According to HSE, CaPbSe$_{2}$ [R$\bar{3}$m] has a hole density-of-states effective mass (HSE06) of 0.25 m0, an electron density-of-states effective mass (HSE06) of 0.25 m0, a p-type Fermi surface complexity factor calculated with the HSE06 hybrid functional of 0.9, a minimum effective mass of holes over all directions at the HSE06 level of 0.26 m0, a HSE06 hole effective mass along the heaviest direction of 0.31 m0 and a minimum same-k energy spacing between the topmost valence band and the next near the valence band maximum in HSE06 of 1.01 eV.

At the r²SCAN level, the Mn$_{2}$NiBe (312) surface [P4/nmm] shows a specific surface energy of 2.1 J/m².

According to r²SCAN, BeSi$_{3}$As$_{2}$ [I$\bar{4}$m2] (temperature: 300) has a c-axis κ$_{lat}$ at room temperature from first-principles Boltzmann transport (r²SCAN) of 51.83 W/m·K.

At the r²SCAN level, GeSi$_{5}$As$_{4}$ [C2/m] shows a shear modulus μ of 21 GPa and a Young modulus of 52 GPa.